Simulation summary

Task: estimate the HSE06 on r²SCAN geometries result for an O atom (bonded to 2 In and 1 Ga; 3.90 Å from the defect) at an O vacancy (charge 0; the missing O was bonded to 2 In, 1 Ga and 1 Zn; nearest metals Zn at 1.8 Å, In at 1.9 Å, In at 2.7 Å, Ga at 3.3 Å and Ga at 3.5 Å) in amorphous InGaZnO4 (cooled at 270 K/ps) (remark: such values missed their lab check; a learned potential made the glass; includes a lasting rearrangement of the glass).
Answer: ¹⁷O quadrupole coupling C_Q (eQV_zz/h) 4.30 MHz